{"formula": "ordered Cd0.8Zn0.2Te", "sg": "I-4m2", "xc": "LC-ωPBE", "V/N [Å^3/atom]": 32.2}
{"formula": "CrMoNi8", "sg": "P4/m", "xc": "DFT-r2SCAN", "lattice parameter a [angstrom]": 5.596, "lattice constant c [angstrom]": 3.486, "theoretical density [g cm⁻³]": 9.395, "average distance from each atom to its closest neighbor [angstrom]": 2.462}
{"formula": "ZnSbAs", "sg": "P3m1", "xc": "DFT-PBEsol", "average DOS within approximately ±0.2 eV of the Fermi level [states/eV per atom]": 0.378, "mean Fermi speed [10⁵ m/s]": 9.335, "polycrystalline shear modulus in the Voigt-Reuss-Hill approximation [GPa]": 32.93, "E_VRH [GPa]": 85.17, "single-crystal elastic constant C11 [GPa]": 114.0, "single-crystal elastic constant C12 [GPa]": 40.15}
{"formula": "Ag8Ga", "sg": "I4/mmm", "xc": "DFT-PBEsol", "V/N [Å^3/atom]": 16.5}
{"formula": "Ca2MgPd2", "sg": "Immm", "xc": "mBEEF", "average DOS within approximately ±0.2 eV of the Fermi level [states/eV per atom]": 0.402}
{"formula": "CuO2F6", "sg": "P-1", "case": "at 1 GPa", "xc": "r2SCAN+D3(BJ)", "total magnetic moment per atom [μ_B/atom]": 0.11}
{"formula": "CsBaBr3", "sg": "R-3c", "xc": "DFT-r2SCAN", "largest normal-mode wavenumber at the simulation cell's Brillouin-zone center [cm⁻¹]": 142.9}
{"formula": "CsKS", "sg": "F-43m", "xc": "MACE-MPA-0+D3(BJ) (machine-learned potential)", "lowest zone-center optical phonon frequency (negative if imaginary) [cm⁻¹]": 90.27}
{"formula": "ordered In0.5Al0.25Ga0.25Sb0.25As0.75", "sg": "Cm", "xc": "SCAN+rVV10", "formation energy [eV/atom]": -0.29}
{"formula": "Pd3AgCu2", "sg": "P-3m1", "case": "+2.4% shear strain between [11-20] and [0001]", "xc": "PET-OMat-S (machine-learned potential)", "remark": "without LO-TO splitting", "highest optical phonon frequency at Γ [cm⁻¹]": 234}
{"formula": "Au2CdHfSe2Te2", "sg": "Fmm2", "xc": "DFT-HSE06", "theoretical density [g cm⁻³]": 7.579, "average distance from each atom to its closest neighbor [angstrom]": 2.636, "lattice parameter a [angstrom]": 8.860, "b lattice parameter [angstrom]": 8.922, "lattice constant c [angstrom]": 12.17, "average Au-site bond length (4 nearest neighbors) [angstrom]": 2.689}
{"formula": "CsTlIn2Br4", "sg": "P2/m", "xc": "PET-OMat-S (machine-learned potential)", "lowest zone-center optical phonon frequency (negative if imaginary) [cm⁻¹]": -34.53}
{"formula": "KLi2SbSeS3", "sg": "Cm", "xc": "DFT-PBEsol", "formation energy [eV/atom]": -0.86}
{"formula": "ordered BeSn0.5Si0.5As2", "sg": "I-4", "case": "+1.6% biaxial strain in the (110) plane", "xc": "DFT-HSE06", "theoretical lowest direct bandgap [eV]": 1.558, "strain-induced change in total energy [meV per atom]": 5.612, "mean in-plane stress σ∥ (positive = tensile) [GPa]": 2.688}
{"formula": "Rb2VI3F", "sg": "Immm", "xc": "DFT-PBEsol", "formation energy [eV/atom]": -1.48}
{"formula": "CSi7", "sg": "P-4m2", "xc": "DFT-r2SCAN", "theoretical density [g cm⁻³]": 2.495, "average distance from each atom to its closest neighbor [angstrom]": 2.217, "lattice parameter a [angstrom]": 3.649, "lattice constant c [angstrom]": 10.43, "average C-site bond length (4 nearest neighbors) [angstrom]": 2.076}